First-principles data

C_i in monoclinic ZrO2 (space group P21/c) (M_tot = 1 μ_B at q = -3, M_tot = 0 μ_B at q = -4, metastable state at q = -4) was studied in DD-r²SCAN (remark: one charge is never the lowest (negative U); the same atoms are lower as another defect; such barriers missed their lab check, and real ones can be far lower), where its classical capture barrier from the configuration-coordinate curves (electron capture at charge -3) equals 0.00 eV and its Marcus capture barrier (electron capture at charge -3) equals 0.00 eV.
Within DD-r²SCAN, Mg_Hf in polar orthorhombic HfO2 (space group Pca21) (M_tot = 1 μ_B at q = +1, M_tot = 0 μ_B at q = 0, metastable state at q = 0) (remark: the same atoms are lower as another defect; the carrier changes its orbital on the way; from an extrapolated curve; such barriers missed their lab check, and real ones can be far lower) is found to have a classical capture barrier from the configuration-coordinate curves (hole capture at charge 0) of 0.00 eV.
A nearest-neighbor Sn_Si–Zn_Si pair in Si (spin state with total moment 1 μB for defect charge -1 and 0 μB for defect charge -2) was studied in r²SCAN (remark: from an extrapolated curve; such barriers missed their lab check, and real ones can be far lower), where its classical capture barrier from the configuration-coordinate curves (hole capture at charge -2) equals 1.11 eV.
Within HSE, Li_Al in α-Al2O3 (spin state with total moment 1 μB for defect charge -1 and 0 μB for defect charge -2) (remark: the carrier changes its orbital on the way; from an extrapolated curve; such barriers missed their lab check, and real ones can be far lower) is found to have a classical capture barrier from the configuration-coordinate curves (hole capture at charge -2) of 0.03 eV.
Within DD-r²SCAN, O_i in beta-Ga2O3 (M_tot = 0 μ_B at q = 0, M_tot = 1 μ_B at q = -1, metastable state at q = 0) (remark: a lower electronic state was found; one charge is never the lowest (negative U); one vibration describes it poorly; such barriers missed their lab check, and real ones can be far lower) is found to have a classical capture barrier from the configuration-coordinate curves (electron capture at charge 0) of 0.68 eV.
Within r²SCAN, a nearest-neighbor Ge_Ga–V_Ga pair in GaN (spin state with total moment 2 μB for defect charge 0 and 1 μB for defect charge -1) (remark: from an extrapolated curve; such barriers missed their lab check, and real ones can be far lower) is found to have a classical capture barrier from the configuration-coordinate curves (electron capture at charge 0) of 0.81 eV.
C on Si's site next to F on C's site in 4H-SiC (space group P63mc) (on the hexagonal site of Si and the quasi-cubic site of C, net spin 0 μB at charge +3 and 1 μB at charge +2, in a metastable form at charge +3) was studied in DD-r²SCAN (remark: such barriers missed their lab check, and real ones can be far lower), where its classical capture barrier from the configuration-coordinate curves (hole capture at charge +2) equals 0.17 eV and its Marcus capture barrier (hole capture at charge +2) equals 0.20 eV.
Within HSE, In_P in InP (spin state with total moment 1 μB for defect charge -1 and 0 μB for defect charge -2) (remark: from an extrapolated curve; such barriers missed their lab check, and real ones can be far lower) is found to have a classical capture barrier from the configuration-coordinate curves (hole capture at charge -2) of 1.61 eV.
N_O in rhombohedral perovskite LaAlO3 (spin state with total moment 1 μB for defect charge 0 and 0 μB for defect charge -1) was studied in HSE (remark: from an extrapolated curve; such barriers missed their lab check, and real ones can be far lower), where its classical capture barrier from the configuration-coordinate curves (hole capture at charge -1) equals 0.25 eV.
Within r²SCAN, a nearest-neighbor N_O–V_Zn pair in ZnO (spin state with total moment 2 μB for defect charge -1 and 1 μB for defect charge -2) (remark: one charge is never the lowest (negative U); such barriers missed their lab check, and real ones can be far lower) is found to have a classical capture barrier from the configuration-coordinate curves (electron capture at charge -1) of 0.01 eV, a Marcus capture barrier (electron capture at charge -1) of 0.02 eV and a Marcus capture barrier (hole capture at charge -2) of 0.10 eV.
Within HISS, Ag_Mg in MgO (spin state with total moment 2 μB for defect charge +1 and 1 μB for defect charge 0) (remark: such barriers missed their lab check, and real ones can be far lower) is found to have a classical capture barrier from the configuration-coordinate curves (hole capture at charge 0) of 0.18 eV and a Marcus capture barrier (hole capture at charge 0) of 0.12 eV.
A nearest-neighbor Ge_Si–Hf_Si pair in beta-Si3N4 (spin state with total moment 0 μB for defect charge 0 and 1 μB for defect charge -1) was studied in r²SCAN (remark: one charge is never the lowest (negative U); the pair isn't bound at some charges; such barriers missed their lab check, and real ones can be far lower), where its classical capture barrier from the configuration-coordinate curves (electron capture at charge 0) equals 0.00 eV, its Marcus capture barrier (electron capture at charge 0) equals 0.00 eV, its classical capture barrier from the configuration-coordinate curves (hole capture at charge -1) equals 1.93 eV and its Marcus capture barrier (hole capture at charge -1) equals 2.32 eV.
Within HSE, Ni_Ti in rutile TiO2 (space group P42/mnm) (spin state with total moment 1 μB for defect charge -1 and 2 μB for defect charge -2) (remark: depends on the cell's size; the host also self-traps holes; such barriers missed their lab check, and real ones can be far lower) is found to have a classical capture barrier from the configuration-coordinate curves (hole capture at charge -2) of 0.02 eV and a Marcus capture barrier (hole capture at charge -2) of 0.02 eV.
H_i in C-type Y2O3 (M_tot = 1 μ_B at q = 0, M_tot = 0 μ_B at q = -1, metastable state at q = 0) was studied in HSE (remark: one charge is never the lowest (negative U); such barriers missed their lab check, and real ones can be far lower), where its classical capture barrier from the configuration-coordinate curves (electron capture at charge 0) equals 0.89 eV and its Marcus capture barrier (electron capture at charge 0) equals 1.13 eV.
A nearest-neighbor Ga_In–V_In pair in bixbyite In2O3 (space group Ia-3) (first In site 6-coordinate by O, mean 2.18 Å, second In site 6-coordinate by O, mean 2.19 Å, spin-only moments 1 μB (charge -2) and 0 μB (charge -3), charge -2 in a higher-lying local minimum) was studied in HISS (remark: one charge is never the lowest (negative U); the host also self-traps holes; from an extrapolated curve; such barriers missed their lab check, and real ones can be far lower), where its classical capture barrier from the configuration-coordinate curves (hole capture at charge -3) equals 0.24 eV.
Ga on As's site next to interstitial H in zinc-blende GaAs (space group F-43m) (net spin 1 μB at charge 0 and 0 μB at charge -1) was studied in HSE (remark: such barriers missed their lab check, and real ones can be far lower), where its classical capture barrier from the configuration-coordinate curves (electron capture at charge 0) equals 0.28 eV, its Marcus capture barrier (electron capture at charge 0) equals 0.48 eV and its Marcus capture barrier (hole capture at charge -1) equals 0.06 eV.
Within r²SCAN, C on O's site next to interstitial H in HfZrO4 (space group Pc) (on the O site with 2 Hf + 1 Zr neighbours at a mean 2.11 Å, net spin 1 μB at charge 0 and 0 μB at charge -1, in a metastable form at charge -1) (remark: one charge is never the lowest (negative U); such barriers missed their lab check, and real ones can be far lower) is found to have a classical capture barrier from the configuration-coordinate curves (electron capture at charge 0) of 0.55 eV and a Marcus capture barrier (electron capture at charge 0) of 0.43 eV.
Sc_Sn in rutile SnO2 (spin state with total moment 2 μB for defect charge +1 and 1 μB for defect charge 0) was studied in HISS (remark: such barriers missed their lab check, and real ones can be far lower), where its classical capture barrier from the configuration-coordinate curves (electron capture at charge +1) equals 0.46 eV, its Marcus capture barrier (electron capture at charge +1) equals 0.48 eV, its classical capture barrier from the configuration-coordinate curves (hole capture at charge 0) equals 0.04 eV and its Marcus capture barrier (hole capture at charge 0) equals 0.04 eV.
Cr on Al's site in wurtzite AlN (space group P63mc) (net spin 3 μB at charge 0 and 4 μB at charge -1) was studied in HISS (remark: such barriers missed their lab check, and real ones can be far lower), where its classical capture barrier from the configuration-coordinate curves (electron capture at charge 0) equals 1.04 eV, its Marcus capture barrier (electron capture at charge 0) equals 0.94 eV and its Marcus capture barrier (hole capture at charge -1) equals 2.39 eV.
Within HISS, V_S in cubic ZnS (spin state with total moment 1 μB for defect charge -1 and 0 μB for defect charge -2) (remark: such barriers missed their lab check, and real ones can be far lower) is found to have a classical capture barrier from the configuration-coordinate curves (electron capture at charge -1) of 0.02 eV and a Marcus capture barrier (electron capture at charge -1) of 0.02 eV.